According to PBEsol, ZrNb₂CN₂ (I4mm) has a resistivity–mean free path product in the basal plane of 5.583 10⁻¹⁶ Ω m², a ρλ along the c-axis of 62.76 10⁻¹⁶ Ω m², a Poisson's ratio (Hill) of 0.264, a longitudinal acoustic velocity (polycrystalline average) of 8.036 km/s, a speed of sound (shear waves, polycrystal) of 4.548 km/s and a Debye characteristic temperature from elastic data of 673.6 K. According to PBEsol, WCoGe (P6₃mc) has a resistivity–mean free path product in the basal plane of 13.19 10⁻¹⁶ Ω m², a ρλ along the c-axis of 9.670 10⁻¹⁶ Ω m², a Poisson's ratio (Hill) of 0.330, a longitudinal acoustic velocity (polycrystalline average) of 5.043 km/s, a speed of sound (shear waves, polycrystal) of 2.540 km/s and a Debye characteristic temperature from elastic data of 358.1 K. According to PBEsol, Sc2Al (I4/mmm) has a resistivity–mean free path product in the basal plane of 13.63 10⁻¹⁶ Ω m² and a ρλ along the c-axis of 22.05 10⁻¹⁶ Ω m². According to PBEsol, Ta₂W₂Nb (I4mm) has a resistivity–mean free path product in the basal plane of 5.601 10⁻¹⁶ Ω m², a ρλ along the c-axis of 8.876 10⁻¹⁶ Ω m², a Poisson's ratio (Hill) of 0.374, a longitudinal acoustic velocity (polycrystalline average) of 4.496 km/s, a speed of sound (shear waves, polycrystal) of 2.017 km/s and a Debye characteristic temperature from elastic data of 265.0 K.